cubic IrMoTaZr (F-43m) was studied in DFT-r2SCAN, where its states at the Fermi level equals 0.26 per eV per atom. Within DFT-HSE06, hexagonal ordered SrAgSb0.5P0.5 (P-6m2) is found to have a calculated band gap of 0.3 eV.